Computed values

Sc<sub>4</sub>Tc<sub>2</sub>AlSi(111) surface (P4/mmm, no. 123); r2SCAN meta-GGA; work function 3.58 eV
Sc<sub>2</sub>Ta<sub>2</sub>C<sub>3</sub>N(100) surface (I4/mmm, no. 139); r2SCAN meta-GGA; work function 3.51 eV
ZrW<sub>2</sub>N<sub>4</sub>(121) surface (Pnnm, no. 58); r2SCAN meta-GGA; work function 4.11 eV
Cu3GeS4 (I-42m), (104) surface; r2SCAN+rVV10; work function 5.53 eV
Hf4CN3 (R-3m), (01-18) surface; r2SCAN meta-GGA; work function 2.33 eV
Sn4As3Se (I4/mmm), (100) surface; r2SCAN meta-GGA; work function 4.52 eV
HfCuSi(013) surface (Pnma, no. 62); DFT (PBEsol); work function 4.24 eV
Ca2Pd3Zn (R-3m), (0001) surface; r2SCAN meta-GGA; work function 2.82 eV
Zn<sub>3</sub>Ta<sub>2</sub>N<sub>3</sub>(10-11) surface (R-3m, no. 166); r2SCAN meta-GGA; work function 4.30 eV
DyCo2B2 (I4/mmm), (001) surface, another cut, no spin; r2SCAN meta-GGA; work function 1.99 eV
Cu<sub>2</sub>Ge(10-10) surface (P-62m, no. 189); r2SCAN meta-GGA; work function 4.62 eV
Tm<sub>3</sub>Mg<sub>11</sub>(123) surface (Immm, no. 71); r2SCAN meta-GGA; work function 3.65 eV
NdCuSb<sub>2</sub>(103) surface (P4/nmm, no. 129); r2SCAN meta-GGA; work function 4.10 eV
Th<sub>4</sub>OsCSb<sub>2</sub>(10-11) surface (P-3m1, no. 164); r2SCAN meta-GGA; work function 3.97 eV
TaBeB(11-21) surface (P-6m2, no. 187); r2SCAN meta-GGA; work function 4.38 eV
TaReB (Pmma), (001) surface; r2SCAN meta-GGA; work function 4.98 eV
Ag2MgGeTe4 (R-3m), (01-12) surface; r2SCAN+rVV10; work function 5.28 eV
TiV2C3 (C2/m), (131) surface; r2SCAN meta-GGA; work function 4.03 eV
Zr4N5 (C2/m), (31-2) surface; DFT (PBEsol); work function 2.82 eV
Ti<sub>2</sub>Co<sub>4</sub>BeSi(102) surface (I4<sub>1</sub>/amd, no. 141); r2SCAN meta-GGA; work function 4.44 eV
TiNb<sub>2</sub>(11-1) surface (P2<sub>1</sub>/m, no. 11); r2SCAN+rVV10; work function 4.63 eV
NaSn<sub>4</sub>As<sub>3</sub>(01-18) surface (R-3m, no. 166); r2SCAN meta-GGA; work function 4.18 eV
HfTe<sub>3</sub>(001) surface (P2<sub>1</sub>/m, no. 11); r2SCAN+rVV10; work function 5.04 eV
HfNbO4 (Cmmm), (100) surface; r2SCAN+rVV10; work function 3.49 eV
Sc<sub>2</sub>ReTc<sub>3</sub>(11-22) surface (P6<sub>3</sub>/mmc, no. 194); r2SCAN meta-GGA; work function 3.92 eV
ordered PtHg<sub>0.2</sub>Zn<sub>0.8</sub>(120) surface (P4/m, no. 83); r2SCAN meta-GGA; work function 4.63 eV
TaCoNiB2(114) surface (No. 119), spin polarisation off; r2SCAN meta-GGA; work function 4.53 eV
ThSnN(102) surface (P4/nmm, no. 129); r2SCAN+rVV10; work function 3.29 eV
Pt5AgP (P4/mmm), (112) surface; r2SCAN+rVV10; work function 5.43 eV
RuBe<sub>2</sub>Si(110) surface (P4/mmm, no. 123); DFT (PBEsol); work function 4.95 eV
SrAu<sub>4</sub>Zn(11-22) surface (P-6m2, no. 187); r2SCAN meta-GGA; work function 3.93 eV
Ca<sub>2</sub>AlGeO<sub>6</sub>(10-2) surface (P2<sub>1</sub>/c, no. 14); r2SCAN+rVV10; work function 6.31 eV